Simulation summary

Compound  Space group  System  Functional  Remark  Result
K3Nb3O6(BO3)2  P31m  -  TASK  -  calculated Eg^dir − Eg (TASK) 0.00 eV
CuZn2AlSe4  No. 121  -  HSE06  -  calculated direct band gap 2.19 eV; calculated Eg^SOC 2.13 eV; mass density 4.95 g/cc; energy relative to the most stable decomposition products 1 meV per atom
LiCuGa2Te4  No. 82  -  r2SCAN+rVV10, harmonic  -  RMS displacement of Te along one axis at 298 K (r2SCAN+rVV10) 0.1129 angstrom
V2O3  No. 15  -  HSE06, on the structure from r2SCAN+U, of the electrons alone, at long wavelengths  -  optical birefringence 0.138; n 2.387
NiTaO4(110) slab  No. 109  -  r²SCAN  -  specific surface energy 1.10 J/m^2
BaTi2Nb2O6  No. 123  -  r2SCANh  -  net magnetic moment μ 0.00 μB/atom
InGa2Te3  No. 12  temperature: 900, bands: hse06, doping: 19  r2SCAN's bands fitted to HSE06's (with spin-orbit coupling)  -  bandgap of the input band structure (HSE06 with spin-orbit coupling, negative if the bands overlap) 1.67 eV
Sc5TiN6  C2/m  -  r²SCAN  -  V/N 11.0 Å^3/atom
SrGe(PO4)2  No. 12  -  r²SCAN  -  mass density 3.97 g/cc; energy relative to the most stable decomposition products -23 meV per atom; E_coh 5.46 eV per atom
Ag2Ga2TeSe3  No. 5  -  HSE06  -  calculated direct band gap 1.32 eV; calculated Eg^SOC 1.23 eV
Ti3NbC4  No. 221  spin-orbit: if heavy  phonons alone in r2SCAN, at 300 K  -  intrinsic (phonon-limited) resistivity ρe-ph at room temperature (r²SCAN plus SOC correction, if any) 15.95 μΩ-cm; r2SCAN electron mean free path at room temperature, including any spin-orbit correction 8.7 nm
Tl2PbO4(100) slab  No. 227  -  r²SCAN  may be polar  specific surface energy 0.59 J/m^2